DFT results

Formula	Symmetry	System	Theory	Electronic part of the relative permittivity after widening the bandgap to that of HSE06	Static relative permittivity ε_r with the bandgap opened to match HSE06
BeZnTe2	#122	carriers: holes	PBEsol, with the gap widened to HSE06's	7.3	9.2
In2TeS2	#109	carriers: electrons	PBEsol, with the gap widened to HSE06's	5.2	8.1